Simulation summary

Sc4Ru2RhGa (R-3m) by r2SCAN meta-GGA => electron occupation of the 4s subshell per gallium atom 1.2, gallium 4s band centre (filled states only, Fermi level at zero) -6.89 eV, electron occupation of the 4p subshell per gallium atom 2.6, gallium 4p band centre (filled states only, Fermi level at zero) -2.49 eV
Tl2HfI4Br2 (C2/m) by r2SCAN+rVV10 => electron occupation of the 6s subshell per thallium atom 2.0, centroid of the occupied Tl 6s PDOS (E_VBM = 0) -4.08 eV, electron occupation of the 6p subshell per thallium atom 0.8, electron occupation of the 5d subshell per hafnium atom 2.6, electron occupation of the 5p subshell per iodine atom 5.2, centroid of the occupied I 5p PDOS (E_VBM = 0) -1.47 eV
Ti3Fe3Ge2Si (P-62m) by r2SCAN meta-GGA => electron occupation of the 4p subshell per germanium atom 3.2, germanium 4p band centre (filled states only, Fermi level at zero) -3.47 eV, electron occupation of the 3p subshell per silicon atom 3.2, silicon 3p band centre (filled states only, Fermi level at zero) -3.92 eV
monoclinic TlPuO5As (C2/c) by r2SCAN+U => electron occupation of the 5f subshell per plutonium atom 4.8, centroid of the occupied Pu 5f PDOS (E_VBM = 0) -1.32 eV, electron occupation of the 4s subshell per arsenic atom 0.5, centroid of the occupied As 4s PDOS (E_VBM = 0) -9.04 eV, electron occupation of the 4p subshell per arsenic atom 1.2, centroid of the occupied As 4p PDOS (E_VBM = 0) -5.54 eV
tetragonal Ca7Sb3N2 (I4/mmm) by r2SCAN+rVV10 => electron occupation of the 5s subshell per antimony atom 1.8, antimony 5s band centre (filled states only, Fermi level at zero) -8.09 eV, electron occupation of the 5p subshell per antimony atom 4.8, antimony 5p band centre (filled states only, Fermi level at zero) -1.16 eV, electron occupation of the 2p subshell per nitrogen atom 4.8, nitrogen 2p band centre (filled states only, Fermi level at zero) -1.18 eV
trigonal InNiKF6 (P-31c) by r2SCAN+U => electron occupation of the 3p subshell per potassium atom 6.0, centroid of the occupied K 3p PDOS (E_VBM = 0) -9.91 eV, electron occupation of the 5s subshell per indium atom 0.4, centroid of the occupied In 5s PDOS (E_VBM = 0) -5.01 eV, electron occupation of the 5p subshell per indium atom 0.5, centroid of the occupied In 5p PDOS (E_VBM = 0) -3.47 eV
Sc2AgZn (Fm-3m) by r2SCAN meta-GGA => electron occupation of the 3d subshell per scandium atom 2.0, scandium 3d band centre (filled states only, Fermi level at zero) -1.66 eV, electron occupation of the 4d subshell per silver atom 9.7, silver 4d band centre (filled states only, Fermi level at zero) -5.40 eV, electron occupation of the 3d subshell per zinc atom 9.9, zinc 3d band centre (filled states only, Fermi level at zero) -7.23 eV
monoclinic MnCoYBaO5 (Cm) by r2SCAN+U => electron occupation of the 3d subshell per manganese atom 5.0, manganese 3d band centre (filled states only, Fermi level at zero) -4.07 eV, electron occupation of the 2p subshell per oxygen atom 5.1, oxygen 2p band centre (filled states only, Fermi level at zero) -3.63 eV
monoclinic Sn3GaRh2Ca2 (Cm) by r2SCAN meta-GGA => electron occupation of the 4d subshell per rhodium atom 8.6, rhodium 4d band centre (filled states only, Fermi level at zero) -2.43 eV, electron occupation of the 4s subshell per gallium atom 1.3, gallium 4s band centre (filled states only, Fermi level at zero) -6.37 eV, electron occupation of the 4p subshell per gallium atom 2.3, gallium 4p band centre (filled states only, Fermi level at zero) -2.79 eV
orthorhombic ZnAg3Sr2 (Fmmm) by r2SCAN meta-GGA => electron occupation of the 4d subshell per silver atom 9.9, silver 4d band centre (filled states only, Fermi level at zero) -5.03 eV, electron occupation of the 3d subshell per zinc atom 10, zinc 3d band centre (filled states only, Fermi level at zero) -7.57 eV
BaSr2TeO6 (P21/c) by r2SCAN meta-GGA => electron occupation of the 2p subshell per oxygen atom 5.2, centroid of the occupied O 2p PDOS (E_VBM = 0) -1.77 eV
monoclinic Pt4NbZr (C2/m) by r2SCAN meta-GGA => electron occupation of the 4d subshell per zirconium atom 2.9, zirconium 4d band centre (filled states only, Fermi level at zero) -2.95 eV, electron occupation of the 4d subshell per niobium atom 4.0, niobium 4d band centre (filled states only, Fermi level at zero) -3.20 eV, electron occupation of the 5d subshell per platinum atom 8.9, platinum 5d band centre (filled states only, Fermi level at zero) -3.29 eV
tetragonal Ra2IBrF2 (P4mm) by r2SCAN+rVV10 => electron occupation of the 5p subshell per iodine atom 5.7, centroid of the occupied I 5p PDOS (E_VBM = 0) -0.64 eV, electron occupation of the 4p subshell per bromine atom 5.8, centroid of the occupied Br 4p PDOS (E_VBM = 0) -0.89 eV, electron occupation of the 2p subshell per fluorine atom 5.8, centroid of the occupied F 2p PDOS (E_VBM = 0) -3.03 eV
rhombohedral strontium orthovanadate (R-3m) by r2SCAN meta-GGA => electron occupation of the 3d subshell per vanadium atom 3.0, centroid of the occupied V 3d PDOS (E_VBM = 0) -2.77 eV, electron occupation of the 2p subshell per oxygen atom 5.0, centroid of the occupied O 2p PDOS (E_VBM = 0) -1.68 eV
monoclinic CdCuRbO2 (P2/c) by r2SCAN meta-GGA => electron occupation of the 2p subshell per oxygen atom 5.2, centroid of the occupied O 2p PDOS (E_VBM = 0) -2.73 eV
orthorhombic Rh2GeBi (Pmc21) by r2SCAN meta-GGA => electron occupation of the 4d subshell per rhodium atom 8.4, rhodium 4d band centre (filled states only, Fermi level at zero) -2.62 eV, electron occupation of the 4s subshell per germanium atom 1.5, germanium 4s band centre (filled states only, Fermi level at zero) -8.95 eV, electron occupation of the 4p subshell per germanium atom 2.5, germanium 4p band centre (filled states only, Fermi level at zero) -3.62 eV
monoclinic VCsP2O7 (P21/c) by r2SCAN+U => electron occupation of the 2p subshell per oxygen atom 5.0, centroid of the occupied O 2p PDOS (E_VBM = 0) -4.49 eV
cubic GaCo4Hf (F-43m) by r2SCAN meta-GGA => electron occupation of the 5d subshell per hafnium atom 3.3, hafnium 5d band centre (filled states only, Fermi level at zero) -3.02 eV, electron occupation of the 3d subshell per cobalt atom 7.7, cobalt 3d band centre (filled states only, Fermi level at zero) -2.79 eV, electron occupation of the 4s subshell per gallium atom 1.2, gallium 4s band centre (filled states only, Fermi level at zero) -7.57 eV
monoclinic MnNiNd2O6 (P21/c) by r2SCAN+U => electron occupation of the 2p subshell per oxygen atom 5.0, centroid of the occupied O 2p PDOS (E_VBM = 0) -2.68 eV
hexagonal FeMn3W2 (P63/mmc) by r2SCAN meta-GGA => electron occupation of the 5d subshell per tungsten atom 5.1, tungsten 5d band centre (filled states only, Fermi level at zero) -2.63 eV, electron occupation of the 3d subshell per manganese atom 5.7, manganese 3d band centre (filled states only, Fermi level at zero) -2.95 eV, electron occupation of the 3d subshell per iron atom 6.8, iron 3d band centre (filled states only, Fermi level at zero) -2.42 eV
rhombohedral BiK2Si3O9 (R3) by r2SCAN meta-GGA => electron occupation of the 3p subshell per potassium atom 6.0, centroid of the occupied K 3p PDOS (E_VBM = 0) -12.36 eV, electron occupation of the 6s subshell per bismuth atom 1.4, centroid of the occupied Bi 6s PDOS (E_VBM = 0) -8.75 eV, electron occupation of the 6p subshell per bismuth atom 1.2, centroid of the occupied Bi 6p PDOS (E_VBM = 0) -5.11 eV
monoclinic CoNa2Cl6 (P21/c) by r2SCAN+U => electron occupation of the 3d subshell per cobalt atom 7.2, centroid of the occupied Co 3d PDOS (E_VBM = 0) -3.41 eV, electron occupation of the 3p subshell per chlorine atom 5.5, centroid of the occupied Cl 3p PDOS (E_VBM = 0) -1.50 eV
CdI2-type TiCl2 (P-3m1) by r2SCAN+U+rVV10 => electron occupation of the 3d subshell per titanium atom 2.7, centroid of the occupied Ti 3d PDOS (E_VBM = 0) -1.43 eV, electron occupation of the 3p subshell per chlorine atom 5.5, centroid of the occupied Cl 3p PDOS (E_VBM = 0) -4.60 eV
TiPdBi (I4/mmm) by r2SCAN meta-GGA => electron occupation of the 3d subshell per titanium atom 2.9, titanium 3d band centre (filled states only, Fermi level at zero) -1.77 eV, electron occupation of the 4d subshell per palladium atom 9.3, palladium 4d band centre (filled states only, Fermi level at zero) -3.36 eV, electron occupation of the 6s subshell per bismuth atom 1.8, bismuth 6s band centre (filled states only, Fermi level at zero) -10.98 eV